Calculated properties

1. GeHTi2 [I4/mcm]: r2SCAN resistivity times mean free path along worst axis 41.3 ×10⁻¹⁶ Ω m²
2. BaSr2Ga2Sn2 [Immm]: r2SCAN formation energy -0.7 eV per atom
3. CsCu2F7Tl2 [I4/mmm]: r²SCAN+U field gradient Vzz (Cu) 28.5 ×10²¹ V/m², field gradient's asymmetry (Cu) 0.00, quadrupole coupling size (Cu) 152 MHz, highest NQR line (Cu) 75.8 MHz
4. Ge2Sc2Zn [P4/mbm]: r2SCAN bulk modulus 95 GPa
5. C26H6F10N2 [P-1]: r²SCAN + SOC valence spin splitting 0.00 meV, valence spin splitting coefficient α 0.00 eV Å, conduction spin splitting 0.00 meV, conduction spin splitting coefficient α 0.00 eV Å
6. K2O6UZr [Fm-3m]: r2SCAN nearest neighbours (U–O) 2.09 Å, nearest neighbours (Zr–O) 2.10 Å, nearest neighbours (K–O) 2.96 Å
7. K2NaAgCl4 [Imma]: HSE06 calculated band gap 4.6 eV
8. CEuFO3 [C2]: r2SCAN calculated band gap 0.2 eV